According to LDA, a Sb_S^× center in Ba4 S2 Sb1 (No. 11) (28-atom cell, μi = μi(pure element)) (remark: doubtful: it includes the strain energy of another functional's geometry) has a formation energy of 1.74 eV.
According to OFR2, a neutral Se-on-Ta antisite (next to 6 Se) in TaWSe3Te (P3m1) (36-atom cell, from the pure elements) (remark: doubtful: it includes the strain energy of another functional's geometry) has a formation energy of 3.37 eV.